DFT results

When hexagonal cadmium(II) telluride (+1.5% equibiaxial strain in (11-20), other strain components zero) is calculated with HSE, the calculated smallest direct gap is 1.407 eV. Experiment gives CdTe (hexagonal, P63mc) an optical gap of 1.41 eV (SILAR-grown polycrystalline film, 272 nm thick, grain size about 22 nm).
We ran GW (G0W0@HSE06) on monoclinic CaSbO$_{2}$Cl in P2$_{1}$/m (+2% biaxial strain parallel to (001)) and found that its calculated smallest direct gap is 5.860 eV.